Simulation summary

Co3CrSe4 (space group P-43m) | r2SCAN+U and HSE06 | max. thickness-shear k²: 9.6 % | largest effective transverse piezoelectric coefficient of a clamped film: 0.62 C/m2 | maximum piezoelectric energy-harvesting figure of merit (FOM): 2.9 GPa
Bi3(TeO6)(BO3) (space group P63) | r2SCAN | max. thickness-shear k²: 1.1 % | largest effective transverse piezoelectric coefficient of a clamped film: 0.32 C/m2 | maximum piezoelectric energy-harvesting figure of merit (FOM): 0.36 GPa
Hg4OF6 (space group P6_3mc) | r2SCAN | max. thickness-shear k²: 4.0 % | largest effective transverse piezoelectric coefficient of a clamped film: 0.47 C/m2 | maximum piezoelectric energy-harvesting figure of merit (FOM): 1.5 GPa
LaTiTaO6 (space group C2) | r2SCAN | max. thickness-shear k²: 0.1 % | largest effective transverse piezoelectric coefficient of a clamped film: 0.26 C/m2 | maximum piezoelectric energy-harvesting figure of merit (FOM): 0.25 GPa